| Compound | Space group | Method | Result |
|---|---|---|---|
| AgCsBr<sub>3</sub> | I4/mcm, No. 140 | r2SCAN meta-GGA | mean atomic volume 32.4 Å3/atom |
| Mn<sub>2</sub>NiLiF<sub>7</sub> | P-1, No. 2 | HSE06 hybrid DFT | mean atomic volume 12.0 Å3/atom |
| CrTiB<sub>8</sub> | Pmmm, No. 47 | r2SCAN meta-GGA | formation energy -0.22 eV per atom |
| HoO | Fm-3m, No. 225 | r2SCAN meta-GGA | formation energy -3.01 eV per atom |